DFT results

r2SCAN meta-GGA predicts that an O atom (bonded to 1 In, 1 Ga and 1 Zn; 3.06 Å from the defect) at an O vacancy (charge +2; the missing O was bonded to 2 In and 1 Zn; nearest metals Zn at 2.8 Å, In at 2.9 Å, Zn at 3.2 Å, In at 3.3 Å and Ga at 3.6 Å) in low-density a-InGaZnO₄ model with ρ = 5.53 g·cm⁻³ (remark: such values missed their lab check; a learned potential made the glass) has a ¹⁷O quadrupole coupling constant (C_Q) of 5.12 MHz and a quadrupolar asymmetry of 0.33.